With rVV10, we obtain for a free-standing 2D crystal of trigonal Mg$_3$H$_4$Si$_2$O$_9$ [P31m] (1 layer) (remark: doubtful) an EA of 1.15 eV.
With PBEsol, we obtain for a free-standing 2D crystal of ZrSnS$_4$ an EA of 6.31 eV.
With r2SCAN, we obtain for the tetragonal Cs$_2$PdH$_4$ (100) surface [P4$_2$/mnm] (6.1 Å film) an EA of 0.85 eV.
With HISS, we obtain for the (11-20) surface of SnZrBr6 [R-3] (13.6 Å film) (remark: doubtful: the cells may differ in a second way, such as a distortion that only some of them made, so their differences needn't come from the stated change) an EA of 4.10 eV.
Calculations on the cubic Cs$_2$GeBr$_6$ (110) surface [Fm$\bar{3}$m] (11.3 Å film) with PBEsol+D3 yield an EA of 5.05 eV.
With HSE06, we obtain for the (010) surface of CuInS2 [Pna21] (11.6 Å film) an EA of 4.13 eV. As measured, CuInS2 (chalcopyrite, I-42d) has an electron affinity of 4.04 eV.
Calculations on the (110) surface of Ge2Si3 [C2/c] (9.4 Å film, hydrogen-capped) with N12-SX yield an EA of 2.97 eV.
Calculations on the monoclinic BaSI (010) surface [C2/m] (6.4 Å film) with PBEsol yield an EA of 2.56 eV.
Calculations on the rhombohedral RbSbTe$_2$ (11$\bar{2}$0) surface [R3m] (4.4 Å film) with r2SCAN yield an EA of 2.36 eV.
Calculations on the (010) surface of Cu2GeO3 [Cc] (10.6 Å film) with r2SCAN yield an EA of 5.56 eV.
Calculations on a free-standing 2D crystal of triclinic BaV$_2$F$_{12}$ [P1] (1 layer) with r2SCAN+rVV10 yield an EA of 6.90 eV.
With PBEsol, we obtain for a free-standing 2D crystal of Sn$_5$GeS$_6$ (remark: doubtful) an EA of 3.16 eV.
With r2SCAN+SOC, we obtain for the monoclinic TlInF$_3$ (110) surface [C2/m] (16.7 Å film) an EA of 3.29 eV.
With HSE06, we obtain for the monoclinic CuAlSeTe (010) surface [Cc] (4.1 Å film) an EA of 3.02 eV.
With TASK, we obtain for the (100) surface of CsClF2 [C2/m] (12.5 Å film) an EA of 2.55 eV.
With HSE06, we obtain for the (100) surface of PbSn2Te3 [Immm] (4.5 Å film) an EA of 3.52 eV.